crystal & system & method & remark & EA [eV] \\
\hline
WTe2 & isolated sheet & HSE06@PBE & doubtful: the step to a band edge, which was taken from another method's bands, may not hold here & 3.09 \\